Simulation summary

Formula; Method; Relative energy (starting structure = 0) [eV]
Si: silicon with 1 B and 2 O added, and 2 Si removed, in charge state −1, structure e8f84a; PBEsol; -0.28